the reaction NHNH* → 2 NH* on Ru(0001) by rev-vdW-DF2 (remark: not checked against measurements) => energy of reaction with all species adsorbed separately -2.25 eV